Calculated properties

Mg3YCu8 in P1 by MS-B86bl -> DOS near EF (about ±0.4 eV) 0.451 states/eV per atom
Si in P21/m, substitutional Al impurity (AlSi) (site 7 of 9), 1 in 36 by DFT-HSE06 -> calculated largest energy gap near the Fermi level 0.905 eV, calculated energy gap between occupied and unoccupied states 0.000 eV; vs expt.: undoped Si (phase not stated): band gap = 1.12 eV (298 K, indirect, bulk)
CaPdAlSi2 in I-4m2, neutral Si monovacancy (VSi), 45-atom cell by DFT-HSE06 -> DOS near EF (about ±0.4 eV) 0.202 states/eV per atom
Si4AsN3O2 in P1 by SevenNet-0 (machine-learned potential) -> Hill-averaged shear modulus GH 42.20 GPa, VRH-averaged elastic modulus E 108.0 GPa, max. Γ phonon freq. (computed cell) 824.4 cm-1, Hill-averaged Poisson ratio 0.280, polycrystalline longitudinal sound velocity 6.637 km/s, transverse elastic wave velocity in the polycrystal 3.672 km/s